First-principles data

PET-OMAD-S (machine-learned potential) predicts that CsKAgBiI4Br2 (I-4m2) (remark: doubtful: the cell and its end members may not have kept one structure) has an energy of mixing ΔE_mix (reference states: CsKAgBiBr6 and CsKAgBiI6, both in space group F-43m) of 2.297 meV per atom.
DFT (PBEsol) gives CsKAgBiI2Br4 (I-4m2) (remark: doubtful: the cell and its end members may not have kept one structure) an energy of mixing ΔE_mix (reference states: CsKAgBiBr6 and CsKAgBiI6, both in space group F-43m) of 4.551 meV per atom.